DFT results

1. second intermediate in Hf–O bond cleavage of Hf(OH)F₂-OHf(OH)₃ (HfO₂ cluster model) by H₃PO₄ in water, 3 further explicit waters, etchant at 1 mol/L, a path on which the metal first binds the new group; at this point: with the bond whole and a new group other than water on the metal: B3LYP-D4/C-PCM r(Hf–O_leaving) 2.311 Å
2. gas-phase proton-transfer reaction HfCl₄ + CH₃CH₂OH → Hf(CH₃CH₂O)Cl₃ + HCl: ωB97X-D3(BJ) r_Hf–O (new bond in product 1) 1.87 Å, Mayer bond order (MBO) of the newly formed Hf–O bond in the first product 1.18, Hirshfeld charge q(Hf) in the first product 0.70 e, length of the newly formed H–Cl bond in the second product 1.28 Å, MBO(H–Cl) for the new bond in the second product 0.99
3. precursor complex in the gas-phase ligand metathesis of Hf(CH₃O)₄ with Zn(C₂H₅)₂ giving Hf(C₂H₅)(CH₃O)₃ and Zn(C₂H₅)(CH₃O), singlet: ωB97X-D3(BJ) r_Hf–O (bond cleaved in the reaction) 1.95 Å, hafnium-oxygen bond order from Mayer analysis for the bond that the reaction breaks 0.86, r_Zn–C (bond cleaved in the reaction) 1.98 Å, zinc-carbon bond order from Mayer analysis for the bond that the reaction breaks 0.97, d(Hf–C) for the bond formed by the reaction 3.39 Å, Mayer bond order of the new Hf–C bond made by the reaction 0.05
4. transition state for the gas-phase protolysis reaction Hf(CH₃O)₄ + CH₃SH → Hf(CH₃O)₃(CH₃S) + CH₃OH, singlet path: ωB97X-D3(BJ) Hf···O separation in the bond undergoing cleavage 2.12 Å, Mayer bond index of the breaking Hf···O bond 0.58, H···S separation in the bond undergoing cleavage 1.60 Å, Mayer bond index of the breaking H···S bond 0.57, Hf-S distance (forming bond) 2.75 Å, Hf–S Mayer bond order (forming bond) 0.47
5. second transition state for Hf–O bond cleavage in Hf(OH)₃-OHf(OH)₃ (HfO₂ cluster model) by H₃PO₄ in aqueous solution, no further explicit waters, etchant at 1 mol/L, a path on which the metal first binds the new group; at this point: H transfer: B3LYP-D4/C-PCM r(Hf–O_leaving) 1.988 Å, unsigned wavenumber of the imaginary mode 542 cm⁻¹
6. the third transition state in the aqueous cleavage of the Hf-O bond of Hf(OH)3-OTi(OH)3 (a cluster model of doped or mixed HfO2) by H2O2 (keeping its O-O bond), 3 further explicit waters, etchant at 1 mol/L, a path on which the metal first binds the new group; at this point: 2 H transfers: B3LYP-D4/C-PCM r(Hf–O_leaving) 2.206 Å, unsigned wavenumber of the imaginary mode 802 cm⁻¹